the (0001) TaRh$_{3}$ surface (space group P6$_{3}$/mmc) (11.0 Å slab) was studied in WC, where its density of electronic states g(E) within roughly 0.2 eV on either side of the Fermi level equals 1.163 states/eV per atom. Neutral antisite C on the N sublattice (next to 5 Hf and 1 Zr) in Hf$_{5}$ZrC$_{3}$N$_{3}$ (space group Amm2) (cell size N$_{atoms}$ = 24) was studied in DFT (PBEsol), where its density of electronic states g(E) within roughly 0.4 eV on either side of the Fermi level equals 0.209 states/eV per atom. Sc2TaNbO8 (space group I-4) was studied in SevenNet-0 (machine-learned potential) (remark: doubtful: the cell and its end members may not have kept one structure), where its ΔE$_{mix}$ vs. I41/a ScNbO$_{4}$ and I41/a ScTaO$_{4}$ equals 0.145 meV per atom. Within HISS, the (100) ScRhCuSi$_{2}$ surface (space group I$\bar{4}$m2) (3.8 Å slab) (remark: doubtful: it includes the strain energy of another functional's geometry) is found to have a surface energy per unit area of 1.8 J/m2. RhCu2Al3 (space group P4/mmm) was studied in MACE-MPA-0 (machine-learned potential), where its incompressibility equals 144 GPa. Within HSE06 hybrid DFT, P-site Te in Mg$_{2}$Sn$_{2}$PAs$_{3}$ (space group C2) (site fraction 1/4) (remark: doubtful: it includes the strain energy of another functional's geometry) is found to have a substitutional energy of 0.7 eV. Mg$_{2}$ScPd$_{2}$ (space group P$\bar{3}$m1) was studied in DFT (PBEsol), where its formation energy from the elements equals -0.6 eV per atom. the (110) Y$_{2}$Pt$_{6}$Si surface (space group C2/m) (9.5 Å slab) was studied in DFT (PBEsol), where its surface energy per unit area equals 2.0 J/m2. A (10$\bar{1}$0) thin film of Hf$_{2}$Ni$_{4}$ZnGa (~10 Å thick) was studied in DFT-LDA, where its E$_{vac}$ − E$_{F}$ equals 3.7 eV. Within MACE-MPA-0+D3(BJ) (machine-learned potential), Ca6SO2Cl6 (space group P-31m) is found to have a mean atomic volume of 22 Å³/atom. Within DFT (PBEsol), Ir$_{3}$Cu$_{2}$ (space group R$\bar{3}$m) is found to have a mean atomic volume of 13 Å³/atom. ZnCu3S4 (space group P-43m) was studied in DFT (PBEsol), where its theoretical density equals 4.570 g/cm^3, its avg. NN distance r$_{NN}$ equals 2.238 Å, its length of lattice vector a equals 5.188 Å, its mean nearest-neighbour (NN) distance of zinc for a coordination number of 4 equals 2.298 Å and its mean nearest-neighbour (NN) distance of copper for a coordination number of 4 equals 2.230 Å. Within MACE-MPA-0 (machine-learned potential), Ni2PdSn4 (space group P1) is found to have a mean atomic volume of 19 Å³/atom. A neutral H interstitial in MgCrPd6 (space group P4/mmm) (32-atom cell) was studied in HSE06 hybrid DFT, where its density of electronic states g(E) within roughly 0.4 eV on either side of the Fermi level equals 0.524 states/eV per atom, its spin polarisation in the vicinity of the Fermi level equals -24.51 %, its net μ$_{spin}$ per cell equals 2.364 μB and its maximum spin magnetic moment on a single atom equals 3.690 μB. Within r2SCAN+rVV10, Sn-site Cr (site 2 of 3) in Sn$_{3}$GeS$_{3}$Se$_{5}$ (space group P3m1) (site fraction 1/12) is found to have a length of lattice vector a of 3.692 Å, a cell parameter along the c axis of 24.27 Å, an average nearest-neighbor distance at the 6-coordinate dopant site of 2.499 Å and a change in average atomic volume of -1.466 %. Within DFT (PBEsol), the (110) surface of Ta3W2Mo (space group P4/mmm) (4.5 Å film) is found to have a calculated energy gap of 0.0 eV. the (010) CaO$_{2}$ surface (space group C2/c) (7.1 Å slab) was studied in HISS (remark: doubtful: it includes the strain energy of another functional's geometry), where its surface energy per unit area equals 1.4 J/m2. Within HSE06 hybrid DFT, Cs$_{4}$BeP$_{2}$ (space group R$\bar{3}$m) is found to have a Hill shear modulus of 6.68 GPa, an aggregate Young's modulus Y (VRH) of 17.40 GPa, an elastic stiffness constant C$_{11}$ of 24.60 GPa, an elastic stiffness constant C$_{12}$ of 11.97 GPa, an elastic stiffness constant C$_{13}$ of 6.06 GPa and an elastic stiffness constant C$_{33}$ of 34.27 GPa. Within r2SCAN meta-GGA, the (11$\bar{2}$0) MgCd$_{3}$SeTe$_{3}$ surface (space group P3m1) (9.0 Å slab) is found to have a CBM depth below vacuum of 3.7 eV. Within HSEsol, the (110) ZrSnTe$_{4}$ surface (space group Imma) (11.2 Å slab) is found to have a calculated direct gap E$_{g}$,dir of 0.486 eV. Mg-site Bi in NiAs-type MgTe (space group P6$_{3}$/mmc) (site fraction 1/24) was studied in PET-MAD-S 1.6 (machine-learned potential), where its substitutional energy equals 2.2 eV. the (110) Sc$_{5}$Ru$_{4}$Au surface (space group P4/mmm) (6.8 Å slab) was studied in r2SCAN meta-GGA, where its avg. NN distance r$_{NN}$ equals 2.709 Å, its film thickness (nucleus to nucleus) equals 4.681 Å and its minimum distance between any two atoms equals 2.624 Å. A neutral Ga vacancy (site 1 of 2) in Ga3AlSb4 (space group C2221) (32-atom cell, from the pure elements) was studied in SevenNet-0 (machine-learned potential), where its formation enthalpy equals 1.2 eV. the (10$\bar{1}$1) YScO$_{3}$ surface (space group R$\bar{3}$) (4.5 Å slab) was studied in DFT (PBEsol), where its ionisation energy equals 4.0 eV. the (100) BaMgAg surface (space group I4/mmm) (9.4 Å slab) was studied in DFT-LDA (remark: doubtful: it includes the strain energy of another functional's geometry), where its surface energy per unit area equals 0.6 J/m2. Within HSE06 hybrid DFT, the (11$\bar{2}$0) BaPdO$_{3}$ surface (space group P6$_{3}$mc) (8.5 Å slab) is found to have an avg. NN distance r$_{NN}$ of 2.114 Å, a film thickness (nucleus to nucleus) of 8.104 Å and a minimum distance between any two atoms of 1.955 Å. Al substituting for Zn (site 1 of 4) in BeZn7Te8 (space group Amm2) (1 in 14) was studied in r2SCAN+D3(BJ)-ATM+SOC (remark: doubtful: it includes the strain energy of another functional's geometry), where its substitutional energy equals 1.6 eV. Within r2SCAN meta-GGA, the (110) Mn$_{2}$FeAs surface (space group F$\bar{4}$3m) (6.0 Å slab) is found to have a net magnetization of 2.1 μB/atom. Ga-site Li (3-fold site) in FeGa$_{3}$ (space group P4$_{2}$/mnm) (site fraction 1/24) was studied in DFT (PBEsol), where its net μ$_{spin}$ per cell equals 1.991 μB and its maximum spin magnetic moment on a single atom equals 1.018 μB. Fe2Ni12AlGa (space group I4/mmm) was studied in DFT-LDA (remark: doubtful: it includes the strain energy of another functional's geometry), where its formation energy from the elements equals -0.2 eV per atom. Within HSE06+D3, a nanosheet of InSiTe$_{3}$ (space group P$\bar{3}$1m) (1 monolayer) is found to have a CBM depth below vacuum of 4.2 eV. Within DFT (PBEsol), a neutral In-site vacancy in AgIn$_{2}$ (space group Fm$\bar{3}$m) (In-rich environment, 24 atoms per supercell) (remark: doubtful) is found to have a formation enthalpy of 1.1 eV.